Computed values

Calculations on monoclinic Nb2VC2(001) (C2/m, No. 12) (22.1 Å thick film) with DFT (r2SCAN) yield an avg. NN distance r_NN of 2.030 Å, a slab thickness between the outermost nuclei of 20.74 Å and a closest atom–atom distance of 1.856 Å.

With PET-MAD-S 1.6 (machine-learned potential), we obtain for trigonal LiAg3Lu4Te8 (P-3m1, No. 164) a Debye temperature derived from elastic moduli of 170.0 K.

Calculations on neutral vanadium on the germanium site in trigonal V6Ge2P (P31m, No. 157) (27-site supercell) with r2SCAN+D3(BJ) yield a near-Fermi-level density of states (DOS, window half-width ≈ 0.4 eV) of 0.709 states/eV per atom.

With DFT (r2SCAN), we obtain for lead replacing gallium (PbGa) in rhombohedral Sc4Ru2NiGa (R-3m, No. 166) (on 1 of 4 sublattice sites) an a of 4.572 Å, a c-axis length of 22.47 Å, a mean dopant-site bond length (CN = 14) of 3.055 Å and a lattice volume change on a per-atom basis of 1.776 %.